{"compound": "Sc5SbSe5", "system": "(100) film, about 12 Å thick (on the ordered crystal's own axes), with Bi for the outermost Sc", "method": "DFT-PBEsol", "mean distance to the nearest neighbour [Å]": 2.640, "height between the outermost atoms [Å]": 11.62, "distance from a replaced site to the nearest atom of the rest of the film [Å]": 2.649}
{"compound": "CdSiN2 (0 1 0) surface", "space_group": "Pna21", "system": "16.7-Å-thick slab", "method": "DFT-HSE06", "mean distance to the nearest neighbour [Å]": 1.847, "distance between the film's outermost nuclei [Å]": 15.70, "shortest distance between two atoms [Å]": 1.648}
{"compound": "Sr2NiGe (11-20) surface", "space_group": "R3m", "system": "6.3-Å-thick slab", "method": "DFT-r2SCAN", "mean distance to the nearest neighbour [Å]": 2.697, "distance between the film's outermost nuclei [Å]": 4.389, "shortest distance between two atoms [Å]": 2.294}
{"compound": "CrIr2", "space_group": "Cmcm", "system": "(001) surface, 10.6 Å film", "method": "DFT-r2SCAN", "mean distance to the nearest neighbour [Å]": 2.560, "distance between the film's outermost nuclei [Å]": 8.556, "shortest distance between two atoms [Å]": 2.508}
{"compound": "HfTe4", "space_group": "P4/mcc", "system": "(110) surface, 18.4 Å film", "method": "DFT-r2SCAN", "mean distance to the nearest neighbour [Å]": 2.864, "distance between the film's outermost nuclei [Å]": 18.25, "shortest distance between two atoms [Å]": 2.721}
{"compound": "ZrSnS3Se", "space_group": "Cm", "system": "sheet, 2 layers", "method": "HSE06+D3", "mean distance to the nearest neighbour [Å]": 2.569, "height between the outermost atoms [Å]": 9.257, "mean spacing of the layers [Å]": 6.191}
{"compound": "K2CdSnS4 (1 0 0) surface", "space_group": "I-4", "system": "7.2-Å-thick slab", "method": "DFT-HSE06", "mean distance to the nearest neighbour [Å]": 2.596, "distance between the film's outermost nuclei [Å]": 5.991, "shortest distance between two atoms [Å]": 2.315}
{"compound": "AgCu3Ni2Sn2 (11-20) surface", "space_group": "R-3m", "system": "4.3-Å-thick slab", "method": "DFT-r2SCAN", "mean distance to the nearest neighbour [Å]": 2.519, "distance between the film's outermost nuclei [Å]": 2.736, "shortest distance between two atoms [Å]": 2.442}
{"compound": "Fr2RbSb (0001) surface", "space_group": "P63/mmc", "system": "12.0-Å-thick slab", "method": "DFT-HSE06", "mean distance to the nearest neighbour [Å]": 3.933, "distance between the film's outermost nuclei [Å]": 10.32, "shortest distance between two atoms [Å]": 3.745}
{"compound": "Pt3Ag7", "system": "film with its surfaces parallel to the (110) planes, approx. thickness: 9 Å, orientation: {111} (parent cubic basis), substitution: Cu for outermost Ag", "method": "DFT-PBEsol", "mean distance to the nearest neighbour [Å]": 2.547, "height between the outermost atoms [Å]": 6.663, "distance from a replaced site to the nearest atom of the rest of the film [Å]": 2.509}
{"compound": "Sr3Ga4", "space_group": "Immm", "system": "(100) surface, 6.4 Å film", "method": "DFT-r2SCAN", "mean distance to the nearest neighbour [Å]": 2.818, "distance between the film's outermost nuclei [Å]": 4.263, "shortest distance between two atoms [Å]": 2.443}
{"compound": "InAt3", "space_group": "C2/m", "system": "freestanding sheet, 2L", "method": "HSE06+D3", "mean distance to the nearest neighbour [Å]": 3.014, "height between the outermost atoms [Å]": 10.75, "mean spacing of the layers [Å]": 7.230}